First-principles data

| Crystal | System | Theory | Result |
|---|---|---|---|
| gas-phase TS for protolytic formation of Ti(OH)4 from Ti(OH)3Cl and H2O with release of HCl | S = 0 pathway | ωB97X-D3(BJ) | Ti-Cl distance (breaking bond) 3.09 Å; Ti-Cl Mayer bond order (breaking bond) 0.25; H-O distance (breaking bond) 1.24 Å; H-O Mayer bond order (breaking bond) 0.39; Ti-O distance (forming bond) 1.94 Å; Ti-O Mayer bond order (forming bond) 0.67 |
| the gas-phase insertion Ti(N(CH3)2)2Cl2 + SiCl2 → Ti(N(CH3)2)2(SiCl3)Cl | - | ωB97X-D3(BJ) | Ti-Cl distance (reacting bond in the first reactant) 2.23 Å; Ti-Cl Mayer bond order (reacting bond in the first reactant) 1.03; Hirshfeld charge on the Ti in the first reactant 0.45 e |
| gas-phase protolysis Ti(N(CH3)2)2Cl2 + CH3OH → Ti(N(CH3)2)2(CH3O)Cl + HCl | - | ωB97X-D3(BJ) | Ti-Cl distance (reacting bond in the first reactant) 2.23 Å; Ti-Cl Mayer bond order (reacting bond in the first reactant) 1.03; Hirshfeld charge on the Ti in the first reactant 0.45 e; H-O distance (reacting bond in the second reactant) 0.96 Å; H-O Mayer bond order (reacting bond in the second reactant) 0.98 |
| the transition state of the gas-phase ligand exchange TiH(CH3)Cl2 + SiH4 → TiH2(CH3)Cl + SiH3Cl | singlet path | ωB97X-D3(BJ) | Ti-Cl distance (breaking bond) 2.48 Å; Ti-Cl Mayer bond order (breaking bond) 0.45; Si-H distance (breaking bond) 2.00 Å; Si-H Mayer bond order (breaking bond) 0.23; Ti-H distance (forming bond) 1.71 Å; Ti-H Mayer bond order (forming bond) 0.70 |